Crystal	Space group	Case	Method	Remark	Result
Sr2Pd3P3	Immm	r2SCAN structure, axes a < b < c	LAK + Boltzmann transport with a constant mean free path	the same calculation in r2SCAN missed its lab check; a component's sign depends on the scattering that is assumed; so anisotropic that a polycrystal's value can lie far from the mean	ordinary weak-field Hall coefficient at 295 K (negative if electron-like) (field along a) 5.12 ×10⁻¹⁰ m³/C; ordinary weak-field Hall coefficient at 295 K (negative if electron-like) (field along b) 11.4 ×10⁻¹⁰ m³/C; ordinary weak-field Hall coefficient at 295 K (negative if electron-like) (field along c) 1.05 ×10⁻¹⁰ m³/C; ordinary weak-field Hall coefficient at 295 K (negative if electron-like) (averaged over directions) 5.86 ×10⁻¹⁰ m³/C
Mo(N(CH3)2)2 adsorbed on Mo(111)	-	-	optB88-vdW//rev-vdW-DF2	the same calculation in rev-vdW-DF2 missed its lab check	formation energy (against Mo(s), CH4(g), NH3(g) and H2(g)) 0.79 eV
gaseous GaH2(OEt)	-	name: ethoxodihydridogallium	binary-encounter-Bethe (BEB) theory on Hartree-Fock orbitals with an ωB97M-V threshold	not checked against measurements	total electron-impact ionization cross section at 12 eV 0.411 Å²; total electron-impact ionization cross section at 15 eV 1.38 Å²; total electron-impact ionization cross section at 20 eV 3.67 Å²; total electron-impact ionization cross section at 30 eV 7.06 Å²; total electron-impact ionization cross section at 50 eV 10.0 Å²; total electron-impact ionization cross section at 70 eV 10.8 Å²
adsorbed CN on the (110) surface of tungsten	-	1.14 nm² of surface per periodic cell	rev-vdW-DF2	-	mean formation energy per adsorbate (6.1 per nm², against CH4(g), NH3(g) and H2(g)) 0.59 eV; mean formation energy per adsorbate (7.0 per nm², against CH4(g), NH3(g) and H2(g)) 0.65 eV
Cr(acac)3 adsorbed on α-cristobalite SiO2(101) with 4.9 single silanols per nm²	-	adsorbed without dissociation, 0.61/nm²	ωB97M-V//r2SCAN+rVV10	the same calculation in r2SCAN+rVV10 missed its lab check	adsorption energy (negative if bound) -1.53 eV
FeCp2 adsorbed on hydroxylated α-Al2O3(0001), with 15.3 bridging OH per nm²	-	adsorbed without dissociation, 0.73/nm²	HSE06-D3//r2SCAN+rVV10	not checked against measurements	adsorption energy (negative if bound) -0.81 eV
GaN	-	Sc_{Ga}-V_{N}, total spin moment of 0 μB in the +3 charge state and 1 μB in the +2 charge state, with a metastable structure in the +2 charge state	r2SCAN meta-GGA	the pair isn't bound at some charges; one charge would lose its carrier to a band; such values missed their lab check	relaxation energy (charge +3, from the geometry of charge +2) 0.70 eV; relaxation energy (charge +2, from the geometry of charge +3) 1.07 eV
carbon-depositing step CCCHCHCC* → CCHCHCC* + C* on mixed aluminum/nickel-terminated NiAl(110)	-	-	rev-vdW-DF2	-	C-C distance in the transition state (breaking bond) 2.16 Å; magnitude of the transition state's imaginary frequency (rigid slab) 149 cm-1; net Bader charge on the adsorbate in the transition state -3.65 e; zero-point correction to the forward barrier -0.03 eV